compound	system	theory	remark	change in harmonic vibrational wavenumber when magnesium-26 replaces magnesium-24 in the defect center [cm⁻¹]
wurtzite gallium(III) nitride	Mg substituting for Ga adjacent to an interstitial F atom, charge 0, Cs symmetry, local vibrational mode: the 6th highest of 6, in a phonon gap	r2SCAN	its lab check passed, but had no case like this	-5.8